formula	space group	system	method	result	observed
Al$_{9}$PtMoW	No. 149	-	DFT-PBEsol	lowest optical-branch frequency at the BZ center (negative for an imaginary mode) 86.69 cm^-1	-
Pd$_{2}$Ta	No. 139	-	DFT-PBEsol	electronic DOS in a window of about ±0.2 eV centered on the Fermi energy 0.511 states/eV per atom; mean Fermi velocity ⟨v$_{F}$⟩ 4.081 10⁵ m/s; elastic stiffness constant C$_{11}$ 259.0 GPa; elastic stiffness constant C$_{12}$ 259.3 GPa; elastic stiffness constant C$_{13}$ 164.4 GPa; elastic stiffness constant C$_{33}$ 391.5 GPa	-
AgPtSc	No. 107	-	DFT-r2SCAN	electronic DOS in a window of about ±0.2 eV centered on the Fermi energy 0.483 states/eV per atom; mean Fermi velocity ⟨v$_{F}$⟩ 4.828 10⁵ m/s; direction-averaged Drude plasma frequency 4.471 eV; basal-plane Drude plasma energy ħω_p 4.211 eV; unscreened plasma frequency along c 4.949 eV; directionally averaged resistivity–mean free path product 13.55 10⁻¹⁶ Ω m²	-
MgSi$_{2}$	No. 166	at the lattice parameters of MgGe$_{2}$	DFT-HSE06	electronic DOS in a window of about ±0.2 eV centered on the Fermi energy 0.244 states/eV per atom; mean Fermi velocity ⟨v$_{F}$⟩ 7.684 10⁵ m/s	-
NbRu2Pt	P4/mmm	-	LAK	electronic DOS in a window of about ±0.2 eV centered on the Fermi energy 0.716 states/eV per atom; mean Fermi velocity ⟨v$_{F}$⟩ 4.775 10⁵ m/s	-
KNa2Au3SbAs	R3m	-	PET-OMAD-S (machine-learned potential)	cell volume per atom 24.6 Å3/atom	-
Zn$_{2}$CdBe$_{3}$Te$_{6}$	No. 156	-	DFT (LDA)	hole effective mass m$_{h}$* harmonically averaged over directions 0.345 m₀	-
B27 titanium monosilicide	-	(001) biaxial strain, ε = +0.5%	DFT-r2SCAN	intrinsic resistivity at 300 K 21.4 uOhm cm	unstrained TiSi (B27, Pnma): resistivity 61 μΩ cm